{"formula": "NH3* dissociation to NH2* and H* on C54-phase TiSi2(131) with mixed Si/Ti termination (indexed with a < b < c)", "xc": "rev-vdW-DF2", "remark": "this method missed its lab check", "activation barrier from the adsorbed reactant [eV]": 1.05, "energy of the transition state relative to the gas-phase reactant [eV]": -0.41}